AcIrB (Cmce) | r2SCAN | formation energy -0.7 eV/atom
GeIBr (Pnma) | r2SCAN | formation energy -0.4 eV/atom
GaSeCl (Pnnm) | rev-vdW-DF2 | formation energy -0.9 eV/atom
Cs2GeBr6 (Fm-3m) | r2SCAN+rVV10 | formation energy -1.3 eV/atom
ScRbCl4 (Cmcm) | r2SCAN+rVV10 | formation energy -2.4 eV/atom
ZnRa2F6 (Fm-3m) | HSE06 | formation energy -3.4 eV/atom
LuLiO2 (Pnma) | r2SCAN | formation energy -3.2 eV/atom
Zn4ScY3 (Im-3m) | r2SCAN | formation energy -0.4 eV/atom
AlTi2O (R-3m) | r2SCAN | formation energy -1.5 eV/atom
NbLuC2 (R-3m) | r2SCAN | formation energy -0.7 eV/atom
BiB3O6 (C2) | HSE06 | formation energy -2.2 eV/atom
ordered Ga0.5Al0.5Se (R3m) | r2SCAN+rVV10 | formation energy -0.8 eV/atom
Zn3PI3 (Pm) | r2SCAN+rVV10 | formation energy -0.5 eV/atom
Li3AuTe2 (Pn-3m) | r2SCAN | formation energy -0.9 eV/atom
LiIn2SbS2 (I-4m2) | r2SCAN | formation energy -0.8 eV/atom
BeMoTiGe (P21/m) | r2SCAN | formation energy -0.4 eV/atom